Simulation summary

1. S$_2$Ta, As-for-S substitution in a sheet, 7.14% As-doped: DFT (r2SCAN) (remark: doubtful: the cells may differ in a second way, such as a distortion that only some of them made, so their differences needn't come from the stated change) WF 5.96 eV
2. In$_2$MgSc$_3$ (P$\bar{3}$m1, trigonal), (10$\bar{1}$0)-oriented surface, 8.6 Å slab: r2SCAN+D3(BJ) WF 3.65 eV
3. NbSnTiV (F$\bar{4}$3m, cubic), (110)-oriented surface, 9.1 Å slab: DFT (r2SCAN) (remark: doubtful) WF 4.21 eV
4. RuTa$_2$ (I4/mmm, tetragonal), (001)-oriented surface, 4.8 Å slab: vdW-DF2 WF 4.13 eV
5. BaAuO2 (C2/m), (110) surface, 20.6 Å film: DFT-PBEsol WF 5.31 eV
6. In4SnTe5 (I4/mmm), (100) surface, 8.8 Å film: optB88-vdW WF 4.60 eV
7. Au$_3$Ge$_2$ (P$\bar{1}$, triclinic), (010)-oriented surface, 10.5 Å slab: hybrid DFT (HSE06) WF 4.63 eV
8. Ni$_3$Ti$_5$ (P4/mmm, tetragonal), (110)-oriented surface, 6.3 Å slab: DFT (r2SCAN) WF 3.89 eV
9. Co5Pt4Ni4 (I4/m), (100) surface, 9.2 Å film: DFT-PBEsol WF 5.02 eV
10. Sn2HgBi2 (P-1), (100) surface, 8.8 Å film: r2SCAN-L WF 4.21 eV
11. PdRh$_2$ (I4/mmm, tetragonal), (100)-oriented surface, 8.1 Å slab: r2SCAN+SOC WF 4.61 eV
12. CaNiO$_3$ (I4/mcm, tetragonal), (100)-oriented surface, 5.0 Å slab: vdW-DF2 (remark: doubtful) WF 6.09 eV